Calculated properties

## PdGeF6 (R-3), at 600 K
DFT (r2SCAN) results
frequency below which heat is carried in 100 nm grains (50%): 53 cm-1
frequency below which heat is carried in 100 nm grains (90%): 133 cm-1

## Cr2PtO6 (Pnnm)
r²SCAN+U results
remark: without LO-TO splitting
highest zone-center phonon frequency: 670 cm⁻¹

## YAgCr2O8 (I-4), at 300 K
DFT (r2SCAN) results
frequency below which heat is carried (50%): 59 cm-1
frequency below which heat is carried (90%): 250 cm-1

## MoLiP2O7 (P21)
r²SCAN+U and HSE06 results
highest polar longitudinal frequency: 1249 cm-1

## CsK2Sc(PO4)2 (P-3m1)
DFT (r2SCAN) results
highest phonon frequency: 1168 cm-1
highest longitudinal phonon frequency at gamma: 1168 cm-1
mean phonon frequency: 406 cm-1
Debye temperature of the mean phonon frequency: 780 K
widest phonon gap: 354 cm-1
zero point energy: 75.6 meV/atom

## La2(SeO3)3 (Pnma)
DFT (r2SCAN) results
strongest infrared line: 668 cm-1
strongest infrared line's intensity: 1515 km/mol
total infrared intensity: 8270 km/mol
highest polar longitudinal frequency: 862 cm-1

## CdCu2SiTe2S2 (C2), n-type carriers
HSE06 + SOC results
Seebeck coefficient at 900 K (doping 1e+18 per cm³): -458 μV/K
Seebeck coefficient at 900 K (doping 1e+19 per cm³): -273 μV/K
Seebeck coefficient at 900 K (doping 1e+20 per cm³): -153 μV/K

## ScBiO4 (Cmmm)
DFT (r2SCAN) results
isochoric specific heat at 298 K: 0.366 J/(g K)